Simulation summary

| Formula | Symmetry | System | Theory | Calculated energy band gap [eV] | observed |
|---|---|---|---|---|---|
| BiKO6Ti2 | R3 | - | HSE06 hybrid DFT | 4.14 | K0.5Bi0.5TiO3 (alloy, P4mm): optical gap 3.01 eV (ceramic, direct-gap Tauc plot, UV-visible Tauc plot) |
| CrSe | Cmcm | - | DFT (PBEsol) | 0.00 | - |
| AgPbSeF | P4/nmm | -1% biaxial strain in the (001) plane | DFT (PBEsol) | 1.16 | - |
| GeO3Zn ilmenite | - | - | HSE06 hybrid DFT | 4.41 | - |
| F6MgSn | P4/mmm | ordered P4/mmm structure with 67% unlike-atom pairs | HSEsol | 5.22 | - |
| ordered Hf0.5Ti0.5Cr2 | Pmma | uniaxially strained by -4.5% along [100], zero transverse strain | r2SCAN meta-GGA | 0.00 | - |
| Sb2TaTi5 | P-4m2 | uniaxially strained by +2% along [001], zero transverse strain | v2-sregTM | 0.00 | - |
| AsGaIn2P2 | I4mm | - | DFT (PBEsol) | 0.00 | - |
| Pb3SSeSnTe2 | Pm | ordered Pm structure with 40% unlike-atom pairs | r2SCAN+rVV10 | 0.71 | - |
| GaN2Y | P3m1 | under an applied pressure of 3 GPa | r2SCAN meta-GGA | 1.35 | - |
| Sc2PBi | P63/mmc | - | HISS+SOC | 0.00 | - |
| O9Sr3Y4 | R3 | - | HSE06 hybrid DFT | 5.23 | - |